Computed values

formula	space group	method	Debye temperature (elastic) [K]
AgLaTe<sub>2</sub> (silver lanthanum telluride)	R-3m, #166	optB88-vdW	151.4
MgCuP	P4/nmm	PBEsol	449.9
HgZn3S3Se	R3m	PBEsol	263.5
TiPdGeSi	Pmn21	r2SCAN	389.9